polar o-phase (Pca21) ZrO2 (001) film with 6 layers of metal ions and vacuum on both sides, polarization along c, 1 F⁻ adsorbed on the positive surface and 1 H⁺ on the negative surface per 27 Å² cell
functional: LDA on r2SCAN+rVV10 geometries
remark: not checked against measurements; rough, as the bare film leaves this phase
energy change from the bare film (per pair of charges put on the faces, taking up HF, negative if favorable): -2.432 eV

substrate-free Hf0.5Zr0.5O2 film 2 cation layers thick, cut parallel to the (110) plane of the tetragonal P42/nmc crystal, 2 O replaced (2 F for each) per 26 Å² surface cell per side, layer-by-layer Hf/Zr ordering, indices of the 3.6 × 3.6 × 5.2 Å bulk cell
functional: one-shot HSE06 on r2SCAN+rVV10 orbitals and geometries
remark: not checked against measurements; the film left that phase as it relaxed, and what it became depends on the search; the bare film was held to its symmetry
energy change from the bare film (per O replaced by 2 F, taking up HF and giving off H2O, negative if favorable): -3.639 eV

polar o-phase (Pca21) HfO2 (111) film with 5 layers of metal ions and vacuum on both sides, bulk P along [001], H2O surface density of 4 per 45 Å² on each of the two faces
functional: PBEsol on r2SCAN+rVV10 geometries
remark: the same calculation in r2SCAN+rVV10 missed its lab check; includes the effect of the field from its faces' net charge
energy change from the bare film (per H2O taken up, negative if favorable): -1.179 eV